* ferroelectric orthorhombic ZrO<sub>2</sub>, [010]–[100] shear strain: +1.5%: GGA-PBEsol (remark: doubtful) electron effective mass 1.79 m_e